DFT results

W$_4$Mo$_3$ intermetallic [I4/mmm, No. 139] was studied in DFT (r2SCAN) (remark: doubtful), where its density of states within about 0.2 eV of the Fermi level equals 0.435 states/eV per atom. A neutral oxygen vacancy (site 4 of 4) in tungsten ruthenium oxide WRu$_3$O$_8$ [Pmmm, No. 47] (24-atom cell, chemical potentials of the pure elements) was studied in DFT (PBEsol) (remark: doubtful: the cells may differ in a second way, such as a distortion that only some of them made, so their differences needn't come from the stated change), where its formation energy equals 4.60 eV. Within r²SCAN+rVV10, a sheet of PbPTe3 [R-3] (1 layer) is found to have a cleavage energy of 0.24 J/m2. FePtGa$_2$ intermetallic [P4/mmm, No. 123] was studied in DFT (LDA) (remark: doubtful: it includes the strain energy of another functional's geometry), where its formation energy equals -0.39 eV/atom. Nb$_3$CN$_2$ (001) [Immm, No. 71] (9.4 Å slab) was studied in DFT (PBEsol), where its surface energy equals 2.10 J/m2. A neutral C interstitial in Li [Im-3m] (54-atom cell, from the pure elements) was studied in WC, where its formation energy equals 1.72 eV. Within DFT (PBEsol), the (11$\bar{2}$0) facet of CoAg intermetallic [R$\bar{3}$m, No. 166] (5.3 Å slab) is found to have a work function of 4.39 eV. Within rSCAN, a neutral nitrogen vacancy in molybdenum ruthenium nitride MoRuN$_2$ [P6$_3$/mmc, No. 194] (32 atoms per supercell) is found to have a density of states within about 0.4 eV of the Fermi level of 0.664 states/eV per atom.